[r2SCAN-D4//ωB97X-D3(BJ)] reactant complex of the gas-phase ligand exchange Rh(hfac)(CO)2 + AlH(CH3)2 → RhH(CO)2 + Al(hfac)(CH3)2, singlet; hfac: hexafluoroacetylacetonate (remark: not checked against measurements): ΔH(298 K) relative to separated reactants = -91.0 kJ mol⁻¹
[BEEF-vdW on rev-vdW-DF2 geometries] bare tetragonal SrTiO3(001), SrO-ended, ordered monolayer of the thiol C12H26S (R-SH → RS* + H*, R = dodecyl, H* on a surface anion) (remark: not checked against measurements; a small difference, which magnifies errors; at one density or more, protons moved, so the layer isn't quite the equation's product): incremental reaction energy per added molecule (3.30 → 4.95 nm⁻², negative if exothermic) = -1.3 eV
[HSE06 on r2SCAN geometries] a-Ga-Zn-O (cation ratio Ga:Zn = 1:1), Ga atom (bonded to 4 O at 1.83 to 1.88 Å) (the higher in coupling of 2 such), pristine, quenched model 8 (remark: such values missed their lab check; a learned potential made the glass): C_Q (e²qQ/h) of ⁷¹Ga = 13.7 MHz
[r2SCAN+rVV10 with HSE06 band edges] BiSbTe3 in P2/m, monoclinic, P interstitial defect (P_i), alloy with ordered site occupancies, growth conditions best suited to forming the defect, μ_P − μ_P(elemental) = 0 eV (remark: an unsure finite-size correction; a lower state may be missing; not checked against measurements): charge-state +3 formation energy (E_F at the VB maximum) = 1.22 eV, charge-state +2 formation energy (E_F at the VB maximum) = 1.66 eV, charge-state +1 formation energy (E_F at the VB maximum) = 1.89 eV, charge-state 0 formation energy (E_F at the VB maximum) = 2.06 eV, charge-state -1 formation energy (E_F at the VB maximum) = 2.25 eV, charge-state -3 formation energy (E_F at the VB maximum) = 3.98 eV
[binary-encounter-Bethe (BEB) theory on G0W0 levels//ωB97X-D3(BJ)] gaseous SnH(vinyl), name: hydrido(vinyl)tin (remark: not checked against measurements): ⟨σ_ion v⟩ for Maxwellian electrons at kT_e = 2 eV = 6.8e-16 m³/s, ⟨σ_ion v⟩ for Maxwellian electrons at kT_e = 3 eV = 4.3e-15 m³/s, ⟨σ_ion v⟩ for Maxwellian electrons at kT_e = 5 eV = 2.2e-14 m³/s, ⟨σ_ion v⟩ for Maxwellian electrons at kT_e = 10 eV = 9.3e-14 m³/s
[r2SCAN] B substituting for Si at the Σ9 (221)[1-10] symmetric tilt grain boundary in diamond-cubic Si, substituting for Si 0.3 Å from the boundary plane, charge -1, one solute atom per 1.33 nm² (remark: not checked against measurements; no finite-size charge correction): E_seg relative to a substitutional site in bulk Si (negative if bound) = 0.04 eV
[r2SCAN] amorphous Ga-Zn oxide (Ga:Zn = 2:1), Zn atom (bonded to 4 O at 1.93 to 2.10 Å), defect-free, quenched sample 7 (remark: such values missed their lab check; a learned potential made the glass): nuclear quadrupole coupling constant C_Q of ⁶⁷Zn = -19.3 MHz, η (EFG) = 0.83
[r2SCAN] Ta2C in P-3m1, Li on Ta's site, rich limits set by the pure elements or spontaneous vacancies, ignoring other compounds (remark: not checked against measurements): heat of solution of bulk lithium at the Ta-rich limit = 2.92 eV, heat of solution of bulk lithium at the C-rich limit = 1.83 eV
[RPBE//rev-vdW-DF2] SiH2Cl2 adsorbed on a silicon-terminated C54 TiSi2(111) surface already carrying 4.4 CH3CH(CH3)O per square nanometer, simulation cell of 1.36 nm² in the surface plane (remark: the same calculation in rev-vdW-DF2 missed its lab check on clean surfaces; the surface itself rearranges; the layer rearranges into a lower form than its reference; an adsorbed state may be short-lived; the search may have missed a lower arrangement of the layer; it binds differently on the clean surface): change in adsorption energy relative to the clean surface (positive = weaker binding) = -0.20 eV
[r2SCAN ΔSCF on r2SCAN+rVV10 geometries] OH/H-terminated GaAs(110) (one OH on each top-layer Ga, one H on each top-layer As), Si atom (in Cl5Si2; bonded to 3 Cl and Si) of the adsorbed product of the step O-H* + Si2Cl6 → O-Si(SiCl3)Cl2* + HCl (SiCl3 = trichlorosilyl), at a coverage of 0.74/nm² (remark: not checked against measurements; the surface is metastable, as it has a lower form; the product may have lower forms): Si 2p3/2 core-level shift with respect to Si bound to 3 Cl and another Si in gaseous Si2Cl6 = -1.25 eV, initial-state contribution to the Si 2p3/2 core-level shift relative to Si bonded to 3 Cl and Si in gas-phase Si2Cl6 = -0.23 eV, final-state contribution to the Si 2p3/2 core-level shift relative to Si bonded to 3 Cl and Si in gas-phase Si2Cl6 = -1.02 eV
[r2SCAN] Sc segregant at the N-terminated Mo(110)/TiN(111) coincidence interface, solute coverage 1 atom per 0.98 nm², 14:13 coincidence cell, 0.8° rotation, TiN strained 0.2% and -2.7% (remark: this method missed its lab check; an idealized interface, with no sites tried inside the TiN; the fracture surfaces are metastable): Δ(2γ_int) per solute atom in the Rice-Wang model, solute on the Mo fracture surface (negative = embrittling) = 0.51 eV, change in work of separation per unit area (solute on the Mo fracture surface) = 0.08 J m⁻²
[HISS] InGaZnO4 in P2/m, monoclinic, N–Si defect pair (N_O–Si_Ga), cation-ordered structure, O site coordinated by 2 Ga + 2 Zn, average distance 2.03 Å, total magnetic moment 0 μB for q = +2 and 1 μB for q = +1, metastable configuration for q = +2 (remark: a lower electronic state was found; one vibration describes it poorly; such barriers missed their lab check, and real ones can be far lower): classical electron trapping barrier from configuration-coordinate potential energy curves, defect charge +2 before capture = 0.17 eV, E_b,p (classical, CC diagram, q = +1 before capture) = 0.66 eV
[r2SCAN molecular dynamics] WS2, recoiling S atom, 2H polytype, bonded to 3 W, 150-atom cell at 0 K, at r2SCAN+rVV10's lattice, kicked along [0.8 -1 0.2 -0.14], 60° from pointing at a bonded neighbour, on a line that passes 1.4 Å from the S atom 2.8 Å ahead, one trajectory after a recoil of 14.3 eV: PKA displacement at t = 3.65 fs = 0.34 Å, PKA displacement at t = 6.16 fs = 0.56 Å, PKA displacement at t = 8.78 fs = 0.78 Å, PKA displacement at t = 11.56 fs = 1.00 Å, PKA displacement at t = 17.73 fs = 1.44 Å, PKA displacement at t = 26.43 fs = 1.99 Å
[PBEsol] (101)-oriented alpha-cristobalite SiO2 with 4.9 Q3 Si-OH surface sites per nm², band of the O-H stretch of OH bonded to C and Hf (one mode per cell) at the reacting site after the step O-HfCl3* + glycol → O-HfCl2(OCH2CH2OH)* + HCl (earlier: HfCl4 binds at O-H and loses Cl as HCl), lateral cell size 1.6 nm² (remark: such values missed their lab check in r2SCAN+rVV10; another conformer than in r2SCAN+rVV10; the product may have lower forms): band position (harmonic approximation) = 3658 cm⁻¹
[transition-state theory on r2SCAN+rVV10] amorphous Si2N2O network, reaction Si-N + CH3OH → Si-OCH3 + H-N of one molecule with one Si-N bond, one reaction site picked for a low-lying product, bond length 1.74 Å, first shell of the attacked Si: 1 O and 3 N, of the leaving N: 3 Si at 115° and 121° to the bond (remark: not checked against measurements; a learned potential made the glass; other bonds change too; includes the molecule's move from another atom, where it may react more easily; the attacked bond doesn't fully break; no tunnelling or back reaction): log10(A/s⁻¹) at 25 °C (ZPE term included in A) = 15.3, log10(k/s⁻¹) at 400 °C, with the molecule already next to the bond = 1.5, log10(A/s⁻¹) at 400 °C (ZPE term included in A) = 14.1, log10(k/s⁻¹) at 900 °C, with the molecule already next to the bond = 6.6, log10(A/s⁻¹) at 900 °C (ZPE term included in A) = 13.8
[optB88-vdW//rev-vdW-DF2] Al(acac)(CH3)(ads) → Al(CH3)(ads) + acac(ads) on NiAl(100) with Al termination, acac: acetylacetonate (remark: this method puts whole depositions too far uphill): surface reaction energy ΔE, each adsorbate in its own cell = 0.10 eV
[BEEF-vdW on rev-vdW-DF2 geometries] bare AlN(10-10), ordered monolayer of the amine C4H11N (R-NH2 → RNH2*, R = butyl), 3.24 molecules per nm², 1 per cell (remark: not checked against measurements; protons moved, so the layer isn't quite the equation's product): energy of reaction per attached molecule starting from the unfunctionalised substrate and the gas (negative if downhill) = -2.51 eV
[PBE0-D3(BJ)//ωB97X-D3(BJ)] bimolecular oxidative-addition reaction between NiCl2(g) and CH3OH(g) producing NiH(CH3O)Cl2(g) (remark: the same calculation in ωB97M-V missed its lab check on transition metals' reaction enthalpies; a species has a lower, rearranged form; a species is a high-lying triplet, not what would really form): heat of reaction ΔH at 298 K = 212.0 kJ mol⁻¹
[r2SCAN+rVV10] bare (001) surface of monoclinic ZrO2, etch step *Zr + *OH + HCl(g) → *Zr-Cl + H2O(g) (HCl turning OH into H2O; once the site has reacted with 1 HCl), periodic slab with a lateral area of 1.07 nm² (remark: not checked against measurements; a higher saddle may lie on the way; a lower path may exist; includes a rearrangement after desorption; the reference surface relaxed to a lower form; the surface is metastable, as it has a lower form): overall E_a (max. rise from any state to a later one, incl. desorption) = 0.51 eV
[HSE06] 4H-SiC in P63mc, B on C's site next to Mg on Si's site, on the hexagonal site of C and the hexagonal site of Si, net spin 0 μB at charge +3 and 1 μB at charge +2, in a metastable form at charge +2 (remark: it has rearranged away from the named sites; the same atoms are lower as another defect; one charge is never the lowest (negative U); such energies were too low in their lab check): vertical emission energy for radiative electron capture at charge state +3 = 1.35 eV, vertical optical ionization energy, electron to the conduction band, initial charge state +2 = 2.34 eV, vertical emission energy for radiative hole capture at charge state +2 = 0.80 eV, vertical hole photoionization energy of the defect in charge state +3 = 1.80 eV
[rev-vdW-DF2] TS for P penetration into the Al/Sc-terminated Al3Sc(111) surface, P areal density 1.1 nm⁻², path endpoints: lowest-energy sites on the surface and up to 2.15 Å below it (remark: the saddle leads to a state with a displaced host atom): P local-mode frequency, lower of two normal to the migration path, host frozen = 230 cm⁻¹, P local vibrational mode (LVM) frequency, higher of two normal to the migration path, host frozen = 286 cm⁻¹
[HSE06] arsenic on the indium site near the HfO2/InAs(001) interface (In-terminated InAs), 0.9 Å into the InAs from interface 2, the lower cation-terminated (001) face of InAs against HfO2, at a site bonded to 2 As + 2 O, Fermi level at the VBM of InAs, against grey As and tetragonal In (remark: one site in one model; a hybrid's energy for a metal is a doubtful reference; not checked against measurements): formation energy for a defect charge of +2 = 0.03 eV, formation energy for a defect charge of +1 = 0.84 eV, formation energy for a defect charge of 0 = 1.39 eV
[rev-vdW-DF2] NO adsorbed on Ru(0001) precovered with 3.1 Me-amd per nm², 1.59 nm² cell, Me-amd: N,N'-dimethylacetamidinate (remark: the layer rearranges into a higher form than its reference, and a lower one may exist): closest N(ads)–Ru(surf) contact = 2.04 Å, length of the N–O bond in the adsorbed state = 1.26 Å
[HSE06+D3(BJ)] S vacancy near the interface between amorphous Al2O3 and monolayer MoS2, Al2O3 on top, 1.5 Å into the monolayer MoS2 from interface 1, at a site bonded to 3 Mo, Fermi level at the VBM of monolayer MoS2, against orthorhombic S8 (remark: one site in one model; a broken-symmetry spin state; not checked against measurements): formation energy for a defect charge of -1 = 4.93 eV